Calculations on NbS (niobium monosulfide) (P-6m2, #187) with r²SCAN (remark: not checked against measurements) yield a ballistic conductance per area (across the (0001) plane) of 1.07 ×10¹⁵ S/m², a ballistic conductance per area (across the (10-10) plane) of 0.813 ×10¹⁵ S/m², a ballistic conductance per area (across the (11-20) plane) of 0.816 ×10¹⁵ S/m², a ballistic conductance per area (across the (10-11) plane) of 0.940 ×10¹⁵ S/m² and a ballistic conductance per area (mean over all planes) of 0.910 ×10¹⁵ S/m².

With r²SCAN, we obtain for an O atom (neighbours Ga at 1.81 Å (which has 4 O), Ga at 1.82 Å (3 O); 3.04 Å from the defect) at an O vacancy holding one H (charge 0; as H on metal; the missing O was bonded to 1 Ga and 3 Zn; nearest metals Zn at 1.4 Å, Ga at 1.8 Å, Ga at 3.2 Å, Zn at 3.4 Å and Ga at 3.6 Å) in amorphous InGaZnO_x (In/Ga/Zn molar ratio 1/3/2) (remark: a learned potential made the glass; this form is never the stable one in HSE06) a net s spin on the atom (in its PAW sphere) of 0.002 electrons and a net p spin on the atom (in its PAW sphere) of 0.050 electrons.

Calculations on the band of the O-H stretch of OH bonded to three In (one mode per cell) at the reacting site after the step O-H* + MoO2Cl2 → O-MoO2Cl* + HCl on hydroxylated bixbyite In2O3(111), with 3.4 bridging OH per nm² (1.8 nm² cell) with rev-vdW-DF2 (remark: the product may have lower forms) yield a mean length of the stretching bonds of 0.974 Å.

With r²SCAN+rVV10, we obtain for hydroxylated anatase TiO2(001) with 4.7 terminal OH/nm² after adsorption of 0.8 HF/nm² (in-plane supercell area: 1.28 nm2) (remark: a rebuilt layer, which a real surface needn't reach) a highest occupied level of the slab's upper half (relative to vacuum) of -7.81 eV and a lowest unoccupied level of the slab's upper half (relative to vacuum) of -4.98 eV.

With binary-encounter-Bethe (BEB) theory on Hartree-Fock orbitals with an ωB97M-V threshold, we obtain for gaseous BF3(NH3) (name: amminetrifluoroboron) (remark: not checked against measurements; its ionization threshold is unsure) a total electron-impact ionization cross section at 200 eV of 6.34 Å², a total electron-impact ionization cross section at 500 eV of 4.17 Å² and a total electron-impact ionization cross section at 1000 eV of 2.65 Å².

With r²SCAN+rVV10//rev-vdW-DF2, we obtain for CHC(O)O* → CC(O)O* + H* on Ru(10-15) (remark: not checked against measurements) a reaction energy (each species adsorbed separately) of -0.64 eV.

With r²SCAN, we obtain for Zn on N's site in WN (Pm-3m) a Bader charge of Zn of 0.52 e, a magnetic moment of Zn of 0.0 μB, a relaxation volume of 6.8 Å³, a shortest Zn-N distance of 2.14 Å and a shortest Zn-W distance of 2.66 Å.

With binary-encounter-Bethe (BEB) theory on Hartree-Fock orbitals with an ωB97M-V threshold, we obtain for gaseous IrMeF3 (name: trifluoro(methyl)iridium) (remark: not checked against measurements; Hartree-Fock's electronic state may differ from DFT's; a ground state's spin is unsure) a peak total electron-impact ionization cross section of 9.45 Å² and an electron energy at the peak of the ionization cross section of 106 eV.

Calculations on an O atom (bonded to 1 In, 2 Ga and 1 Zn; 2.88 Å from the defect) at an O vacancy holding one H (charge +1; as H on metal; the missing O was bonded to 1 In, 1 Ga and 1 Zn; nearest metals Zn at 2.0 Å, Ga at 2.0 Å, In at 2.5 Å, Ga at 2.7 Å and Ga at 3.1 Å) in glassy InGaZnO4 with r²SCAN (remark: not checked against measurements; a learned potential made the glass; without the cell's charged background, about 0.2 eV higher per unit of positive charge; with the core hole its sign may differ) yield an initial-state O 1s binding-energy shift (relative to its element's mean in the defect-free film) of -0.02 eV and an initial-state O 1s binding-energy shift (relative to the same atom without the defect) of 0.05 eV.

Calculations on the reaction Ge-H* + SiH2Cl2 → Ge-SiH2Cl* + HCl on (2×1)-reconstructed Si0.5Ge0.5(100) with each dimer atom capped by one H (1.22 nm² periodic slab model) with HSE06-D3(BJ)//r²SCAN+rVV10 (remark: not checked against measurements; one random arrangement of the alloy) yield a reaction energy (from the separated reactants to the adsorbed products) of 0.10 eV, a reaction energy (from the separated reactants to the separated products) of 0.32 eV and a desorption energy of the gaseous product of 0.22 eV.

With transition-state theory on RPBE//r²SCAN+rVV10, we obtain for the reaction SiHCl3(g) → SiCl3* + H* (dissociative adsorption) at two neighbouring top atoms (bare Si and bare Si) on H-covered Si(111) surface, apart from the reacting sites (1.15 nm² simulation cell) (remark: r2SCAN+rVV10 missed its lab check on barriers) a log10 of the rate of crossing the barrier in s⁻¹ (from the gas at 1 Torr, per free site, 400 °C) of -2.0, a log10 of the rate of crossing the barrier in s⁻¹ (from the gas at 1 Torr, per free site, 600 °C) of -1.1, a log10 of the rate of crossing the barrier in s⁻¹ (from the gas at 1 Torr, per free site, 800 °C) of -0.4 and a log10 of the rate of crossing the barrier in s⁻¹ (from the gas at 1 Torr, per free site, 1000 °C) of 0.0.

Calculations on V_N defect in the interface region of SiO2 on GaN(1-100) (4.4-Å depth into GaN relative to interface 2, bonded to 4 Ga atoms) with HSE (remark: one site in one model) yield a net spin moment (charge state +1) of 0.00 μB and a shortest distance across the vacancy, Ga-Ga (charge state +1) of 3.14 Å.

With PBE0-D3(BJ)//ωB97X-D3(BJ), we obtain for gaseous FeOBr (name: bromooxoiron) (remark: not checked against measurements) a vertical ionization energy of 10.53 eV, a vertical electron affinity of 2.52 eV, an adiabatic electron affinity of 2.58 eV and an anion vertical detachment energy of 2.69 eV.

With r²SCAN, we obtain for a free-standing (111) slab, 4.01 nm thick, of Al3Sc (scandium trialuminide) (Pm-3m, #221) (17 monolayers, 300 K, transport along [10-1]) (remark: not checked against measurements) a ballistic conductance per width of 21.4 G₀/nm, a ballistic conductance per cross-sectional area of 0.414 ×10¹⁵ S/m², a ratio to the bulk's ballistic conductance per area of 0.724 and a ratio to the bulk's conductivity (at the same constant relaxation time) of 0.505.

Calculations on the stepwise complex formation equilibrium [PtCl4(H2O)2] + Cl⁻ ⇌ [PtCl5(H2O)]⁻ + H2O in aqueous medium with ωB97M-V/SMD//B3LYP-D4 with 12 explicit outer waters (remark: this method missed its lab check; the method's mean absolute error on like measurements is 1.8 log units) yield a log10 of the binding constant at 25 °C of 1.8 and a standard Gibbs energy of reaction at 25 °C of -10.1 kJ/mol.

With r²SCAN, we obtain for interstitial Mo in GaAl7N8 (Cm) (an ordered alloy) (remark: the guest may have taken a host atom's site) a distance from the Mo atom to its nearest neighbour, N (charge +5) of 1.91 Å.